Calculated properties

At the DFT-r2SCAN level, oxygen at an interstitial site in NbSi2 in P6222 (ground-state configuration, O adjacent to 2 Si) shows a vibrational energy ħω of O in the fixed host (lowest of three modes) of 39 meV, a vibrational energy ħω of O in the fixed host (middle of three modes) of 41 meV and a vibrational energy ħω of O in the fixed host (highest of three modes) of 95 meV.